First-principles data

When Nb2PdSi2 in Immm (+1.5% uniaxial strain along [100], other dimensions held) is calculated with r2SCAN, the density of states within about 0.2 eV of the Fermi level is 0.305 states/eV per atom, the energy relative to the unstrained cell is 3.408 meV/atom and the uniaxial stress, positive in tension is 4.745 GPa. When α-NiS in P63/mmc is calculated with PBEsol, the density of states within about 0.2 eV of the Fermi level is 0.638 states/eV per atom, the mean Fermi velocity is 3.557 10⁵ m/s, the shear modulus (Hill average) is 22.71 GPa, the Young's modulus (Hill average) is 65.04 GPa, the energy relative to the R3m structure is 87.61 meV/atom and the Poisson's ratio (Hill average) is 0.432.